First-principles data

CoMnN3P [Cm] was studied in r2SCAN+rVV10, where its largest local moment equals 3.68 μ_B and its spontaneous magnetization equals 0.00 T.

Within r2SCAN+rVV10, AsTeY [P4/nmm] is found to have a crystal density of 6.46 g/cc, a decomposition energy ΔEd (compound minus competing phases) of 48 meV/atom, an energy of cohesion of 4.63 eV/atom and a DOS at the Fermi level of 0.32 per eV per atom.

Within r2SCAN, Cr3S8 [R-3] is found to have a crystal density of 3.56 g/cc, a decomposition energy ΔEd (compound minus competing phases) of 63 meV/atom and an energy of cohesion of 3.75 eV/atom.

Within r2SCAN, the zinc hafnium fluoride ZnHfF6 [P42/m] is found to have a magnetic moment per atom of 0.00 μ_B/atom.

Ta3GeC [Pnma] was studied in r2SCAN, where its crystal density equals 14.25 g/cc, its decomposition energy ΔEd (compound minus competing phases) equals 76 meV/atom, its energy of cohesion equals 7.57 eV/atom and its DOS at the Fermi level equals 0.35 per eV per atom.

Within r2SCAN, the niobium rhodium boride NbRhB [P-62m] is found to have a formation energy per atom of -0.58 eV/atom.

the thallium cobalt bromide Tl2CoBr4 [P21/m] was studied in r2SCAN+U+rVV10, where its largest local moment equals 2.58 μ_B, its spontaneous magnetization equals 0.00 T and its ferromagnetic stabilization energy relative to the lowest competing magnetic order equals -2 meV per magnetic atom.

ordered Mg0.25Cd0.75Se [I-42m] was studied in DD-r2SCANH with spin-orbit coupling, where its calculated bandgap energy equals 2.41 eV.